Computed values

isolated slab with 6 metal-atom layers built from bulk P42/nmc HfO₂ in the (110) orientation, indexing cell 3.6 × 3.6 × 5.2 Å, surface cell 2×1, adsorbates: none, symmetry: constrained by r2SCAN+rVV10 (remark: not checked against measurements; keeps its phase only while its symmetry is held; the k-mesh can miss a band edge) => ionisation potential averaged over the two faces 7.50 eV, average electron affinity (EA) of the top and bottom surfaces 3.59 eV, computed band-gap energy (counting any surface states) 3.91 eV